Computed values

Calculations on a freestanding (011)-oriented HfO2 thin film 4 cation layers thick, cut from the ferroelectric orthorhombic Pca2_1 phase (Ps along c, 1 × (F⁻ adsorbed on the + face, F replacing O on the − face) per cell of area 37 Å²) with r2SCAN on r2SCAN+rVV10 geometries (remark: not checked against measurements; the bare film is only metastable) yield a surface charge-pair formation energy E_f with respect to the clean film (per pair, HF in, H2O out, favorable if negative) of -4.387 eV.
Calculations on a free-standing (001) film of 6 cation layers cut from polar orthorhombic (Pca21) ZrO2 (polar axis c, with 2 × (OH⁻ added on the positive face and H⁺ added on the negative face) per 27 Å² cell, faces named by its polarization as cut) with one-shot HSE06 on r2SCAN+rVV10 orbitals and geometries (remark: not checked against measurements; the film left that phase as it relaxed, and what it became depends on the search; rough, as the bare film leaves this phase) yield a reaction energy ΔE per +/− charge pair deposited on the surfaces of the adsorbate-free slab, with H2O as reactant (negative if downhill) of -1.764 eV.
Calculations on a T-phase (P42/nmc) Hf0.5Zr0.5O2 (110) film with 6 layers of metal ions and vacuum on both sides (3.6 x 3.6 x 5.2 Å reference cell for hkl, interleaved Hf and Zr planes, top and bottom surfaces each with 2 NH3 adsorbed per 26 Å² cell) with r2SCAN on r2SCAN+rVV10 geometries (remark: not checked against measurements; the bare film is only metastable; it may have no barrier to the lower form; only metastable) yield a ΔE per adsorbed NH3 with respect to the clean film (negative when adsorption is favored) of -0.800 eV.